Simulation summary

0.25 ML O(hcp)/Ru(0001)-(2×2), Cl atom (in BCl2; bonded to B) of reacted BCl3 (split into BCl2 (on O and Ru) and Cl (on Ru)), θ = 0.99 nm⁻² by RPBE ΔSCF on r2SCAN+rVV10 geometries (remark: its lab check passed, but had no case like this; other products may be lower) → E_B(Cl 2p3/2) (E_F = 0, calibrated to one experimental line) 199.65 eV
monoclinic Ga2O3, Ge_Ga, tetrahedrally coordinated Ga site, charge state +1, free-carrier scattering neglected, defect concentration 1 × 10²⁰ cm⁻³ by r2SCAN + T-matrix and Boltzmann transport (remark: this method missed its lab check on dopants that give free carriers; the defect's scattering is probably a little low; the longest shear waves are probably too slow) → average phonon-defect scattering rate at 1 THz due to force-constant changes only 0.024 ns⁻¹
wurtzite GaN in P63mc, Fe on Ga's site next to a vacancy of N, charge +2, spin 2, about Cs symmetry, nucleus: Ga with 4 N at 1.92 to 1.95 Å, 3.24 Å from the atom with the most spin by PBEsol on HSE06 geometries (remark: the sign means little, as η is near 1) → C_Q(⁶⁹Ga) 5.91 MHz
amorphous In-Ga-Zn oxide (In:Ga:Zn = 10:1:1), O atom (bonded to 3 In; 2.47 Å from the defect) at interstitial H (charge +1; as a hydroxyl; nearest metals In at 2.5 Å, In at 2.6 Å, In at 2.6 Å, In at 2.9 Å and In at 3.1 Å) by DFT (r2SCAN) (remark: such values missed their lab check; a learned potential made the glass) → ¹⁷O quadrupolar coupling constant C_Q 5.10 MHz, asymmetry η_Q of the quadrupole coupling tensor 0.56
glassy HfSiO4, one triplet O2 molecule, one simulation cell's bottleneck, Hf3Si4O7 ring, centered 1.88 Å from the closest atom of the pristine glass, closest contact O···O = 2.37 Å by r2SCAN+rVV10 (remark: not checked against measurements; a learned potential made the glass; bonds of the glass change; the search can miss sites where the gas takes an electron or reacts; the energy may include a settling of the glass) → activation energy of permeability (peak of the lowest-barrier path across the glass, gas-phase reference) 1.40 eV, diffusion barrier (highest point on the lowest-barrier path through the glass, relative to the lowest-energy site) 1.56 eV, ΔZPE (permeation barrier) 0.05 eV
antipolar Pbca phase of ZrO2 with Gd substituted on 6.25% of the cation sites and 1.56% of the O sites vacant for charge compensation, epitaxially strained to the (111) plane of the polar phase at 0% biaxial strain, in its own lowest-energy orientation, single Zr30Gd2O63 SQS by DFT-PBEsol (remark: not checked against measurements) → shortest pseudocubic lattice parameter 5.050 angstrom, second-longest pseudocubic lattice parameter 5.107 angstrom, longest cell edge in the pseudocubic setting 5.260 angstrom
a-Ta2O5 with an OH site density of 4.7 sites/nm², reaction O-H* + MoO2Cl2 → O-MoO2Cl* + HCl at a full inhibitor layer of butylphosphonic acid (bound by BuPO3H2 + OH* → PC4H10O3* + H2O; 4.7 per nm²), less one molecule per cell,, 1.27 nm² slab cell, gas phase at 10 Pa by transition-state theory on ωB97M-V//r2SCAN+rVV10 (remark: not checked against measurements; one patch of a glass that a learned potential made; the reference layer relaxed to a lower form; the slab has a lower form; with estimated vibrations) → log10(net TOF / s⁻¹) at 250 °C, without competing reactions -8.0, log10(net TOF / s⁻¹) at 400 °C, without competing reactions -6.4, log10(net TOF / s⁻¹) at 550 °C, without competing reactions -5.3
rearranged configuration of a-Si3N4 with surface NH2 and NH after HF adsorption at 6.9 molecules/nm², removal of one surface atom as NH3(g), simulation cell with a 1.16 nm² cross-section parallel to the surface by RPBE//r2SCAN+rVV10 (remark: not checked against measurements; a rebuilt layer, which a real surface needn't reach; an upper bound; one patch of a glass that a learned potential made) → energy cost of removal at the easiest site found, with any ligands abstracted from the surface 0.12 eV
CuAu-ordered AlAs2Ga in P-4m2, Se_As, alloy with ordered site occupancies by DD-RSH-CAM (remark: a charge may not be stable; a further charge may be stable; this method missed its lab check) → highest stable charge state 1 e, lower limit of the stable charge states -1 e
non-crystalline InGaZnO4, Ga atom (bonded to 5 O; 2.33 Å from the defect) at interstitial H (charge -1; as a hydroxyl; nearest metals Ga at 2.3 Å, In at 2.8 Å, In at 2.9 Å, In at 3.2 Å and In at 3.3 Å) by HSE06 on r2SCAN geometries (remark: such values missed their lab check; a learned potential made the glass; it may ionize in a larger cell; metals trap two of the electrons, and in HSE06 such forms are almost never as stable as charge +1) → C_Q(⁷¹Ga) -13.2 MHz
4H-SiC in P63mc, As on Si's site next to a vacancy of C, on the hexagonal site of Si and the quasi-cubic site of C, net spin 1 μB at charge 0 and 0 μB at charge -1 by HISS + one-dimensional multiphonon theory with HSE06 coupling (remark: depends on where the coupling is taken; such values missed their lab check badly, and real capture can be far faster) → electron-capture cross section of the 0 charge state at 300 K, direct multiphonon process 9.2e-16 cm²
amorphous TiO2 with 4.1 OH per nm², reaction Ru(tmm)(CO)3 → Ru(tmm)(CO)2* + CO (Ru(tmm)(CO)3 = tricarbonyl(trimethylenemethane)ruthenium) at a full inhibitor layer of 3-hexyne (bound by hexyne + H* → C6H11*; 2.7 per nm²), less one molecule per cell,, 1.46 nm² cell by r2SCAN+rVV10 (remark: not checked against measurements; one patch of a glass that a learned potential made; the separated products may be too high) → ΔE, separated reactants → separated products 0.62 eV
dissociative (e,2e) reaction of gas-phase CHF2Br leading to neutral CF2Br and the H⁺ ion by r2SCAN-D4//ωB97X-D3(BJ) → thermochemical onset at 0 K 17.63 eV
Al(CH3)2BrCl* dissociation into Al(CH3)BrCl* and CH3* on the Al/Sc-terminated Al3Sc(111) surface by harmonic transition-state theory on rev-vdW-DF2 (remark: this method missed its lab check on barriers; only an estimate, as no saddle converged) → log10 k_fwd (s⁻¹) at 200 °C 5.7, log10 k_fwd (s⁻¹) at 300 °C 6.7, log10 k_fwd (s⁻¹) at 400 °C 7.5, log10 of the backward rate constant in site⁻¹ s⁻¹ at 300 °C and unit coverages 4.2
a-Ga-Zn-O (cation ratio Ga:Zn = 1:1), Ga atom (bonded to 4 O; 3.79 Å from the defect) at an O vacancy holding two H (charge 0; as two H on metals; the missing O was bonded to 2 Ga and 1 Zn; nearest metals Ga at 1.8 Å, Zn at 1.9 Å, Ga at 2.2 Å, Zn at 3.2 Å and Ga at 3.2 Å) by LAK on r2SCAN geometries (remark: such values missed their lab check; a learned potential made the glass) → C_Q(⁷¹Ga) 5.6 MHz
ZnO:Na,Ga (25 and 25 cat%, respectively), layered hexagonal structure with the layers fixed flat, unstressed, disorder represented by a single Zn24Na12Ga12O48 quasirandom cell by r2SCAN+rVV10 → mean Zn charge state from Bader partitioning, positive for electron loss 1.30 e, mean Na charge state from Bader partitioning, positive for electron loss 0.85 e, mean Ga charge state from Bader partitioning, positive for electron loss 1.93 e, mean O charge state from Bader partitioning, positive for electron loss -1.34 e